DFT results

With r²SCAN, we obtain for an O atom (bonded to 1 In, 1 Ga and 1 Zn; 3.04 Å from the defect) at an O vacancy (charge 0; the missing O was bonded to 1 In and 2 Zn; nearest metals In at 1.7 Å, Zn at 1.7 Å, Zn at 2.9 Å, Ga at 3.1 Å and Ga at 3.3 Å) in amorphous InGaZnO4 of low density (5.24 g/cm³) (remark: not checked against measurements; a learned potential made the glass; with the core hole its sign may differ) an O 1s binding energy shift in the initial-state approximation, relative to the O mean in the pristine film of -0.29 eV and a defect-induced initial-state shift in the O 1s binding energy of the same atom of -0.22 eV.